Relaxed structures from a DFT study of the Zn vacancy at the threading screw (c-type) dislocation in ZnO (P63mc)

They can include metastable forms and reference structures, such as a clean host or a free molecule. Learned potentials proposed many of the starting structures, and made any amorphous part.

The defect in the dipole's cell (O336Zn335, charge -2), relaxed in r2SCAN:
671
Lattice="17.7143 -19.567 2.6031 20.9673 19.567 -2.603 0 0 10.4225" pbc="T T T"
O 27.65 12.119 -1.471
O 18.043 12.102 -1.376
O 16.449 14.865 -1.369
O 24.446 12.124 -1.273
O 21.231 12.122 -1.241
O 22.836 14.94 -1.08
O 19.613 14.951 -1.138
Zn 14.743 10.238 -1.049
Zn 27.708 10.238 -0.893
Zn 26.099 7.432 -0.757
Zn 16.386 7.48 -0.838
Zn 17.998 10.233 -0.77
Zn 16.369 12.98 -0.836
O 21.213 17.747 -0.819
Zn 21.227 10.241 -0.653
Zn 24.47 10.241 -0.693
Zn 26.094 13.035 -0.682
Zn 17.988 4.651 -0.566
Zn 19.609 7.435 -0.648
Zn 22.857 7.44 -0.621
Zn 19.601 13.049 -0.624
Zn 22.845 13.037 -0.572
Zn 24.5 4.638 -0.518
Zn 21.237 4.651 -0.463
Zn 17.957 15.84 -0.53
Zn 21.215 15.827 -0.383
Zn 19.627 1.875 -0.229
Zn 22.877 1.871 -0.215
O 5.121 4.652 -0.122
O 32.28 1.891 0.023
Zn 24.446 -0.892 0.132
Zn 1.862 0.906 0.101
Zn 5.107 0.894 0.104
Zn 37.283 0.899 0.146
O 8.297 4.78 0.085
Zn 14.59 -0.89 0.19
Zn 8.306 0.851 0.202
O 9.76 2.134 0.184
O 34.027 4.662 0.229
Zn 27.648 -0.843 0.264
Zn 33.939 0.895 0.264
O 9.983 7.463 0.418
Zn 16.35 -3.67 0.504
Zn 6.711 3.679 0.499
O 11.451 -4.644 0.621
Zn 26.051 -3.666 0.552
O 11.638 4.654 0.613
O 11.591 10.261 0.571
O 30.976 -4.65 0.704
O 30.807 4.656 0.718
Zn 30.871 -1.544 0.836
Zn 11.532 1.555 0.763
O 13.207 7.469 0.797
Zn 27.593 -6.576 0.947
Zn 13.133 -3.586 0.857
Zn 32.49 3.599 0.945
Zn 9.811 3.935 0.936
Zn 8.251 6.596 0.852
O 29.247 7.451 0.933
O 14.805 10.275 0.932
Zn 29.151 -3.923 1.014
O 8.28 -4.619 1.104
O 13.44 2.01 1.09
O 16.422 7.473 1.141
O 27.634 10.243 1.084
O 16.395 13.105 1.139
Zn 11.579 -6.501 1.245
O 32.776 -2.005 1.165
O 9.957 -1.719 1.214
O 27.631 4.623 1.185
O 14.831 4.705 1.151
Zn 11.518 6.536 1.226
O 26.033 7.439 1.22
O 18.017 10.28 1.207
Zn 30.856 -6.524 1.338
O 29.302 1.727 1.288
O 19.612 7.44 1.33
O 21.219 10.265 1.326
O 24.43 10.267 1.285
O 26.037 13.083 1.299
Zn 9.964 -9.323 1.392
O 5.098 -4.625 1.424
O 17.993 4.616 1.415
Zn 30.938 6.505 1.364
O 22.827 7.443 1.359
Zn 13.122 9.342 1.397
O 19.612 13.097 1.354
O 22.823 13.079 1.406
O 17.984 15.915 1.448
Zn 9.979 -3.697 1.52
O 21.217 4.622 1.518
O 24.444 4.621 1.466
Zn 8.358 -6.516 1.629
O 6.71 -1.825 1.593
O 26.057 1.823 1.644
Zn 29.33 3.703 1.603
Zn 29.318 9.317 1.553
Zn 14.723 12.139 1.566
O 21.207 15.883 1.596
O 35.686 -1.78 1.736
O 16.353 1.779 1.672
Zn 13.136 3.84 1.665
Zn 27.707 6.515 1.728
Zn 14.742 6.594 1.67
Zn 16.356 9.351 1.723
Zn 32.474 -3.831 1.751
O 3.491 -1.826 1.756
O 19.593 1.814 1.754
O 22.836 1.817 1.768
Zn 26.071 9.309 1.824
Zn 27.673 12.08 1.769
Zn 16.299 14.962 1.822
Zn 17.967 6.521 1.921
Zn 19.591 9.322 1.913
Zn 17.963 12.142 1.855
Zn 6.761 -3.751 2.022
Zn 16.33 3.727 2.006
Zn 21.214 6.524 2.029
Zn 24.461 6.523 1.974
Zn 22.834 9.322 1.951
Zn 21.203 12.123 1.988
Zn 24.453 12.119 1.957
O 17.927 -0.983 2.078
O 21.203 -0.971 2.071
O 24.474 -0.971 2.12
O 1.862 0.956 2.085
O 5.133 0.962 2.093
O 37.266 0.975 2.131
Zn 26.101 3.749 2.078
Zn 19.559 14.929 2.096
Zn 22.823 14.907 2.15
Zn 3.503 -3.745 2.192
O 14.555 -1.035 2.222
O 8.361 0.998 2.201
Zn 19.584 3.734 2.191
Zn 22.839 3.735 2.208
O 19.576 -3.749 2.335
O 27.695 -0.998 2.263
Zn 8.265 -0.936 2.285
Zn 11.065 -0.64 2.263
Zn 30.41 0.652 2.339
Zn 14.627 0.966 2.291
O 33.899 1.034 2.295
O 19.577 -14.929 2.417
O 22.836 -3.738 2.367
Zn 33.965 -0.967 2.367
Zn 27.605 0.938 2.35
Zn 21.179 17.69 2.402
O 16.308 -14.918 2.519
O 21.198 -12.133 2.527
O 19.583 -9.319 2.463
O 17.941 -6.517 2.524
O 21.223 -6.516 2.47
O 16.319 -3.739 2.48
O 26.09 -3.74 2.542
Zn 1.876 -0.962 2.503
Zn 5.121 -0.97 2.454
Zn 37.305 -0.955 2.507
Zn 17.962 0.945 2.458
Zn 21.21 0.947 2.492
Zn 24.457 0.962 2.482
O 6.76 3.729 2.488
O 17.962 -12.141 2.561
O 22.83 -9.284 2.591
O 24.465 -6.518 2.629
O 24.415 -12.071 2.698
O 16.34 -9.315 2.677
O 11.543 1.125 2.702
O 14.721 -12.105 2.797
O 26.065 -9.331 2.846
O 14.713 -6.557 2.788
O 13.073 -3.784 2.845
Zn 16.295 -1.808 2.844
Zn 19.569 -1.845 2.787
Zn 22.823 -1.83 2.813
O 30.878 -1.115 2.773
Zn 3.492 1.813 2.806
O 8.345 6.563 2.825
O 27.679 -6.553 2.921
Zn 6.718 1.813 2.918
Zn 35.641 1.794 2.911
O 9.945 3.848 2.886
O 32.432 3.796 2.934
Zn 17.962 -15.87 3.001
Zn 21.198 -15.875 2.981
O 13.107 -9.315 3.003
Zn 21.193 -4.651 3.039
O 29.28 -3.84 2.964
Zn 26.047 -1.818 2.966
O 10.006 9.318 3.014
Zn 19.589 -13.061 3.143
O 11.474 -12.109 3.127
Zn 17.979 -4.65 3.097
Zn 24.417 -4.625 3.135
Zn 5.093 4.615 3.099
Zn 14.738 -15.889 3.182
Zn 22.775 -13.052 3.219
Zn 21.152 -10.225 3.217
Zn 19.592 -7.484 3.167
Zn 22.787 -7.429 3.212
O 11.489 -6.503 3.223
Zn 9.814 1.921 3.227
O 11.595 6.499 3.207
Zn 16.394 -13.056 3.277
Zn 18.043 -10.235 3.264
Zn 16.409 -7.461 3.305
O 30.923 -6.492 3.319
Zn 14.784 -4.671 3.301
Zn 29.15 -1.911 3.293
O 30.853 6.512 3.344
Zn 24.349 -10.215 3.377
O 9.887 -9.309 3.368
Zn 25.991 -7.458 3.432
Zn 13.195 -1.93 3.417
Zn 8.237 4.689 3.389
Zn 34.143 4.677 3.392
O 13.209 9.293 3.375
Zn 13.17 -13.055 3.532
Zn 14.819 -10.239 3.478
Zn 27.571 -4.67 3.468
O 9.766 -3.839 3.488
Zn 32.549 1.938 3.493
O 29.244 9.316 3.533
O 14.817 12.108 3.542
Zn 27.615 -10.231 3.641
Zn 13.183 -7.451 3.634
O 8.25 -6.55 3.608
O 13.135 3.596 3.633
O 29.128 3.847 3.572
O 14.784 6.463 3.643
Zn 9.902 7.453 3.634
O 32.467 -3.584 3.718
O 27.613 6.557 3.708
O 16.409 9.287 3.699
O 27.63 12.107 3.747
Zn 11.579 -10.256 3.795
Zn 29.232 -7.429 3.76
Zn 11.555 -4.623 3.82
O 26.022 9.325 3.802
Zn 11.533 10.26 3.807
O 18.02 12.113 3.831
O 16.429 14.943 3.795
Zn 11.462 4.647 3.866
Zn 30.913 4.625 3.917
O 18 6.468 3.899
O 19.618 9.292 3.89
O 22.827 9.304 3.93
O 24.437 12.14 3.937
Zn 9.963 -7.455 4.019
Zn 30.795 -4.632 3.957
O 6.677 -3.657 4.011
O 11.34 -1.368 3.978
O 16.37 3.654 3.985
O 21.217 6.484 4.007
O 24.427 6.483 3.956
Zn 13.108 7.442 4.045
O 21.224 12.122 3.969
O 30.7 1.372 4.056
O 26.036 3.66 4.068
Zn 29.32 7.449 4.146
O 19.611 14.941 4.079
O 22.837 14.947 4.131
O 3.46 -3.686 4.172
O 19.594 3.681 4.17
O 22.816 3.681 4.188
Zn 14.742 10.243 4.164
O 8.176 -0.801 4.266
O 27.537 0.803 4.332
O 14.606 0.857 4.291
Zn 14.681 4.612 4.342
Zn 27.693 10.228 4.326
Zn 16.354 13.052 4.338
Zn 8.28 -4.766 4.388
Zn 9.56 -2.145 4.357
Zn 32.091 -1.723 4.435
O 5.055 -0.892 4.435
O 33.938 -0.847 4.367
O 17.937 0.897 4.435
Zn 12.767 1.735 4.351
Zn 28.915 2.148 4.431
Zn 16.342 7.432 4.368
Zn 17.973 10.238 4.43
O 21.22 17.747 4.386
O 1.839 -0.907 4.483
O 37.268 -0.9 4.485
O 21.193 0.899 4.471
O 24.415 0.893 4.462
Zn 27.632 4.764 4.467
Zn 26.051 7.478 4.461
Zn 24.448 10.261 4.52
Zn 26.085 13.05 4.53
Zn 5.103 -4.658 4.649
Zn 17.937 4.637 4.647
Zn 19.582 7.437 4.557
Zn 22.83 7.447 4.592
Zn 21.211 10.241 4.557
Zn 19.59 13.037 4.584
Zn 22.834 13.044 4.64
Zn 21.2 4.653 4.747
Zn 24.447 4.652 4.692
Zn 17.957 15.82 4.692
O 19.602 -1.868 4.767
O 22.884 -1.851 4.794
O 16.336 -1.849 4.831
O 3.521 1.855 4.79
Zn 16.243 1.855 4.799
Zn 21.214 15.828 4.823
Zn 6.677 -1.876 4.918
Zn 35.575 -1.853 4.863
O 6.823 1.848 4.905
O 35.684 1.863 4.902
O 21.213 -15.85 4.962
O 17.954 -15.843 4.982
O 19.598 -7.216 5.039
O 21.262 -4.604 5.009
Zn 3.462 -1.884 4.994
O 26.179 -1.852 4.952
Zn 19.556 1.869 4.974
Zn 22.806 1.875 5.003
Zn 26.025 1.876 4.967
O 19.596 -13.079 5.12
O 17.784 -10.379 5.13
O 21.423 -10.354 5.083
O 17.934 -4.605 5.067
O 24.519 -4.63 5.118
O 5.158 4.616 5.084
O 14.691 -15.842 5.16
O 16.322 -13.095 5.244
O 22.853 -13.084 5.188
O 22.881 -7.414 5.188
O 29.511 -1.879 5.225
O 10.152 1.881 5.159
O 24.499 -10.217 5.339
O 16.349 -7.466 5.279
O 14.767 -4.755 5.28
Zn 17.985 -0.903 5.297
Zn 21.228 -0.915 5.296
Zn 24.499 -0.889 5.348
Zn 1.888 0.898 5.314
Zn 5.15 0.891 5.319
Zn 17.953 -17.748 5.424
O 14.691 -10.222 5.443
O 26.113 -7.439 5.407
O 27.763 -4.646 5.438
O 13.317 -2.109 5.393
Zn 14.775 -0.833 5.407
Zn 8.496 0.884 5.406
Zn 37.325 0.892 5.352
O 8.41 4.648 5.361
O 34.133 4.778 5.375
O 13.112 -12.999 5.505
Zn 27.847 -0.885 5.467
Zn 34.12 0.843 5.481
O 32.672 2.133 5.47
Zn 19.59 -14.949 5.648
O 13.082 -7.443 5.615
Zn 19.604 -3.721 5.553
Zn 22.857 -3.677 5.599
O 10.003 7.448 5.614
O 29.345 -7.456 5.739
Zn 21.198 -6.517 5.72
Zn 16.356 -3.659 5.693
Zn 6.743 3.66 5.732
Zn 16.362 -14.965 5.758
Zn 18.008 -12.115 5.804
Zn 21.18 -12.085 5.769
O 11.48 -10.252 5.774
Zn 22.763 -9.285 5.845
Zn 18.015 -6.52 5.766
O 11.438 -4.634 5.817
Zn 26.085 -3.659 5.786
O 11.631 4.649 5.838
O 11.602 10.25 5.786
Zn 24.362 -12.078 5.927
Zn 16.454 -9.33 5.927
Zn 24.443 -6.474 5.867
O 30.974 -4.652 5.929
O 30.797 4.657 5.916
Zn 14.816 -12.093 5.999
O 9.872 -7.455 6.001
Zn 14.814 -6.574 6.042
Zn 11.549 -1.533 5.973
Zn 8.316 6.502 6.041
O 13.198 7.444 6.022
Zn 26.038 -9.297 6.08
Zn 27.663 -6.488 6.142
Zn 13.263 -3.914 6.14
Zn 30.905 1.553 6.051
Zn 9.951 3.591 6.075
O 29.235 7.48 6.13
O 14.809 10.249 6.141
Zn 13.168 -9.317 6.234
Zn 29.298 -3.582 6.155
Zn 32.623 3.932 6.228
O 9.644 -1.992 6.302
O 14.809 4.619 6.315
O 16.408 7.439 6.345
O 27.645 10.288 6.305
O 16.448 13.011 6.318
Zn 11.581 -12.123 6.369
Zn 11.558 -6.518 6.428
O 8.256 -4.693 6.362
O 13.132 1.727 6.424
O 28.998 2.007 6.377
O 27.611 4.707 6.442
O 26.021 7.478 6.44
O 18.029 10.234 6.407
O 32.473 -1.721 6.506
Zn 11.508 6.503 6.463
Zn 30.918 6.533 6.548
O 19.619 7.427 6.538
O 21.228 10.261 6.537
O 24.431 10.283 6.498
O 26.054 13.103 6.509
Zn 9.961 -9.328 6.599
Zn 30.849 -6.498 6.577
O 5.094 -4.61 6.63
O 17.994 4.619 6.631
O 22.832 7.442 6.572
Zn 13.129 9.319 6.607
O 19.629 13.081 6.566
O 22.837 13.084 6.618
Zn 13.11 3.701 6.732
O 21.225 4.619 6.728
O 24.449 4.617 6.673
O 18.026 15.91 6.682
Zn 32.45 -3.695 6.817
O 16.381 1.823 6.798
Zn 14.732 6.514 6.842
Zn 29.319 9.342 6.767
Zn 14.743 12.116 6.757
O 21.241 15.885 6.802
Zn 8.343 -6.583 6.879
Zn 9.948 -3.824 6.877
O 6.737 -1.773 6.891
O 35.718 -1.822 6.861
O 26.088 1.78 6.941
Zn 16.358 9.318 6.923
O 3.496 -1.814 6.976
O 19.602 1.819 6.958
O 22.847 1.813 6.986
Zn 29.3 3.836 6.961
Zn 27.695 6.593 6.977
Zn 26.079 9.35 7.044
Zn 17.968 6.523 7.129
Zn 19.608 9.304 7.124
Zn 18.006 12.08 7.068
Zn 16.432 14.803 7.079
Zn 6.758 -3.723 7.222
Zn 16.331 3.747 7.228
Zn 21.222 6.519 7.24
Zn 24.466 6.521 7.187
Zn 22.845 9.322 7.163
Zn 21.226 12.116 7.201
Zn 24.473 12.135 7.17
O 17.959 -0.97 7.289
O 21.233 -0.968 7.282
O 24.513 -0.98 7.333
O 1.883 0.967 7.298
O 5.161 0.983 7.305
O 37.299 0.973 7.342
Zn 26.105 3.728 7.28
Zn 19.61 14.91 7.304
O 17.968 -17.707 7.408
Zn 3.503 -3.736 7.409
O 14.729 -0.994 7.409
O 8.527 1.045 7.441
Zn 19.59 3.737 7.396
Zn 22.848 3.733 7.424
Zn 22.856 14.912 7.361
O 19.597 -3.735 7.543
Zn 8.461 -0.96 7.513
O 27.876 -1.04 7.498
Zn 12.025 0.655 7.478
Zn 14.83 0.937 7.496
O 34.076 1.002 7.481
O 19.599 -14.941 7.63
O 22.866 -3.737 7.581
Zn 34.173 -0.932 7.569
Zn 31.373 -0.638 7.556
Zn 27.807 0.965 7.573
Zn 21.252 17.689 7.621
O 16.332 -14.941 7.741
O 21.235 -6.512 7.708
O 16.326 -3.732 7.686
Zn 1.877 -0.953 7.715
Zn 37.315 -0.96 7.703
Zn 5.127 -0.949 7.68
Zn 21.217 0.95 7.701
Zn 17.973 0.959 7.652
Zn 24.47 0.951 7.71
O 6.766 3.743 7.711
O 17.959 -12.167 7.791
O 21.235 -12.162 7.757
O 22.865 -9.319 7.828
O 17.956 -6.508 7.756
O 24.478 -6.52 7.845
O 26.113 -3.742 7.764
O 24.471 -12.131 7.909
O 16.335 -9.316 7.908
O 11.54 -1.106 7.916
O 14.747 -12.073 7.985
O 19.591 -9.342 8.041
O 14.729 -6.544 8.017
Zn 19.599 -1.833 7.994
Zn 22.855 -1.829 8.021
O 30.895 1.124 7.993
Zn 3.516 1.832 8.015
O 8.358 6.569 8.017
O 26.095 -9.335 8.055
O 27.703 -6.565 8.116
O 13.133 -3.831 8.09
O 29.348 -3.792 8.143
Zn 16.374 -1.818 8.119
Zn 26.133 -1.802 8.115
Zn 6.791 1.806 8.07
O 10.006 3.799 8.063
Zn 17.986 -15.883 8.217
Zn 21.22 -15.886 8.194
O 13.089 -9.298 8.213
Zn 21.217 -4.634 8.225
Zn 35.724 1.823 8.186
O 32.493 3.848 8.178
O 9.984 9.314 8.228
Zn 19.604 -13.073 8.34
Zn 19.603 -7.478 8.295
Zn 17.996 -4.631 8.271
Zn 5.106 4.629 8.322
Zn 14.746 -15.905 8.374
Zn 22.82 -13.093 8.404
O 11.483 -12.094 8.353
Zn 18 -10.279 8.397
Zn 21.2 -10.265 8.353
Zn 22.808 -7.447 8.405
O 11.484 -6.481 8.41
Zn 24.443 -4.624 8.358
Zn 13.271 -1.907 8.433
O 11.591 6.509 8.443
Zn 16.376 -13.085 8.457
Zn 24.412 -10.262 8.547
Zn 16.424 -7.461 8.515
Zn 32.625 1.922 8.514
Zn 8.3 4.679 8.528
O 30.85 6.499 8.529
O 9.882 -9.279 8.58
Zn 26.014 -7.458 8.63
O 30.926 -6.509 8.556
Zn 14.843 -4.674 8.59
Zn 27.64 -4.668 8.604
Zn 9.886 1.941 8.631
O 13.203 9.306 8.586
Zn 14.79 -10.223 8.663
Zn 29.231 -1.931 8.701
O 13.317 3.848 8.701
Zn 34.201 4.684 8.682
O 29.252 9.3 8.745
O 14.824 12.1 8.74
Zn 13.212 -12.98 8.758
Zn 13.178 -7.434 8.836
O 32.652 -3.843 8.786
O 9.947 -3.577 8.845
O 14.835 6.551 8.822
Zn 27.632 -10.254 8.851
O 8.301 -6.453 8.853
O 29.306 3.592 8.929
Zn 9.901 7.448 8.859
O 16.427 9.319 8.904
Zn 11.564 -10.234 9.012
Zn 29.236 -7.442 8.981
Zn 11.53 4.626 9.038
O 27.665 6.467 8.95
O 26.047 9.295 9.02
Zn 11.52 10.248 9.016
Zn 11.622 -4.633 9.073
Zn 30.868 -4.62 9.129
O 18.02 6.479 9.112
O 19.636 9.288 9.104
O 22.84 9.298 9.141
O 6.717 -3.647 9.2
O 11.738 1.387 9.192
O 16.409 3.656 9.219
Zn 30.978 4.643 9.169
O 21.238 6.481 9.219
O 24.45 6.471 9.165
Zn 13.125 7.451 9.237
Zn 9.98 -7.429 9.253
O 31.079 -1.372 9.267
O 26.076 3.654 9.258
O 3.495 -3.681 9.388
O 19.629 3.681 9.377
O 22.853 3.68 9.403
Zn 29.337 7.437 9.38
O 8.478 -0.839 9.512
O 34.244 -0.798 9.55
O 14.905 0.805 9.477
Zn 6.748 -7.425 9.578
Zn 8.409 -4.604 9.554
Zn 32.866 -2.144 9.645
Zn 10.328 -1.721 9.57
O 27.831 0.845 9.573
O 18.032 0.887 9.634
Zn 29.672 1.732 9.642
Zn 13.527 2.15 9.569
Zn 27.759 4.613 9.635
Zn 14.81 4.765 9.598
O 1.899 -0.901 9.694
O 5.152 -0.896 9.657
O 37.365 -0.886 9.684
O 21.251 0.9 9.682
O 24.506 0.898 9.688
Zn 5.154 -4.637 9.863
Zn 6.851 -1.853 10.018
O 19.568 -1.864 9.979
O 22.841 -1.863 10.004
O 3.49 1.865 9.997
O 26.088 -1.869 10.104
O 16.262 -1.849 10.105
O 6.737 1.874 10.059
Zn 16.415 1.871 10.122
Zn 26.195 1.856 10.069
O 17.966 -15.828 10.199
O 21.222 -15.827 10.175
O 21.211 -4.626 10.207
Zn 3.535 -1.874 10.195
Zn 35.754 -1.872 10.186
O 35.607 1.862 10.172
O 19.589 -13.048 10.32
O 19.576 -7.392 10.331
O 17.927 -4.62 10.257
O 24.471 -4.644 10.338
O 14.713 -15.824 10.365
O 22.842 -13.057 10.383
O 16.331 -13.045 10.439
O 17.924 -10.262 10.419
O 21.248 -10.261 10.38
O 22.843 -7.428 10.382
O 12.923 -1.872 10.365
O 24.453 -10.247 10.522
O 16.32 -7.431 10.488
Zn 17.941 -0.901 10.516
Zn 21.199 -0.909 10.509
Zn 17.978 -17.737 10.641
O 14.709 -10.226 10.639
O 26.053 -7.491 10.607
O 27.641 -4.773 10.584
O 14.669 -4.641 10.559
O 13.127 -13.004 10.734
O 29.103 -2.128 10.676
O 13.078 -7.444 10.813
Zn 19.581 -3.696 10.778
Zn 22.815 -3.687 10.81
Zn 19.599 -14.926 10.86
Zn 19.592 -9.299 10.877
Zn 21.191 -6.489 10.926
Zn 16.38 -14.929 10.96
Zn 17.992 -12.113 11.018
Zn 21.2 -12.109 10.984
O 11.49 -10.249 10.987
O 29.32 -7.461 10.964
Zn 17.986 -6.482 10.982
Zn 24.382 -12.105 11.146
Zn 16.397 -9.298 11.142
Zn 22.793 -9.291 11.052
Zn 24.411 -6.489 11.073
Zn 14.813 -12.088 11.247
O 9.887 -7.447 11.228
Zn 14.769 -6.499 11.24
Zn 25.998 -9.339 11.294
Zn 13.179 -9.309 11.451
Zn 11.574 -12.124 11.571
O 17.936 -17.7 12.624
